First-principles data

compound, space group, system, functional, remark, result
first transition state in the aqueous cleavage of the Si-O bond of Si(OH)2-O in the ring Si(OH)2O(SiH2O) (a cluster model of strained SiO2) by water (helped by H3PO4), -, "3 further explicit waters, etchant at 1 mol/L, associative path; at this point: Si-O forms", ωB97M-V/SMD//B3LYP-D4, -, WBI of the Si–O bond to the leaving group 0.65; IAO charge on the central Si atom 1.89 e; intrinsic atomic orbital (IAO) charge of the departing oxygen -1.01 e; Wiberg bond index (WBI) for the incipient Si–O bond 0.18
a-InGaZnO4, -, "O atom (bonded to 1 In, 1 Ga and 2 Zn; 3.46 Å from the defect) at an O vacancy (charge 0; the missing O was bonded to 1 Ga and 3 Zn; nearest metals Zn at 1.7 Å, Zn at 1.8 Å, Ga at 1.8 Å, Zn at 2.6 Å and In at 3.4 Å)", DFT (r2SCAN), not checked against measurements; a learned potential made the glass; with the core hole its sign may differ, "ΔEB(O 1s, initial state) with respect to the pristine-film O average 0.75 eV; initial-state ΔBE(O 1s) vs. the same atom without the defect 0.04 eV"
gas-phase reaction between MoOCl4 and SiH3 yielding MoOCl3 and SiH3Cl by abstraction, -, -, ωB97X-D3(BJ), -, entropy of reaction at 298 K and 1 bar 29.7 J/(mol K); ZPE contribution to the enthalpy of reaction 8.0 kJ mol⁻¹
reaction Ti(N(CH3)2)* → Ti(CH3NCH2)* + H* on Al-terminated Al3Ti(110), -, -, harmonic transition-state theory on r2SCAN+rVV10//rev-vdW-DF2, "the same calculation in rev-vdW-DF2 missed its lab check on barriers; the program warned about an electronic state; the barrier may be too low, as DFT didn't follow the whole path", log10 of the forward rate coefficient in s⁻¹ at 200 °C 5.2; log10 of the forward rate coefficient in s⁻¹ at 300 °C 6.5; log10 of the forward rate coefficient in s⁻¹ at 400 °C 7.4
Si-I, -, "interstitial Mn, charge +1, spin 2, about C3v symmetry, nucleus: Si with 4 Si at 2.35 to 2.36 Å, 4.75 Å from the atom with the most spin", DD-PBE0 on HSE06 geometries, the isotropic part lacks core polarization, isotropic HFCC of ²⁹Si 2.73 MHz; silicon-29 dipolar hyperfine coupling constant (A∥ − A_iso)/2 -0.26 MHz
"Zn and Zr co-doped wurtzite AlN (8.33% and 8.33% of cation sites, respectively)", -, "(0001) layer biaxially strained by 0%, one Al40Zn4Zr4N48 quasirandom cell, no configurational averaging", DFT (PBEsol), not checked against measurements, piezoelectrically stiffened longitudinal sound velocity along the c axis 9.32 km s⁻¹
"layered hexagonal GaN co-doped with 4.17 cat% Mg and 4.17 cat% Zr, held flat", -, "cell and ions relaxed to zero stress, single Ga44Mg2Zr2N48 SQS cell", r2SCAN+rVV10, -, crystal volume per cation-sublattice site 22.51 Å3; c-to-a ratio 1.406
TaSi2, P6222, Ag interstitial migration, optB86b-vdW on r2SCAN geometries, not checked against measurements, migration barrier in all three dimensions 0.79 eV; E_sol of Ag at the highest saddle point (μ_Ag = E_bulk) 6.09 eV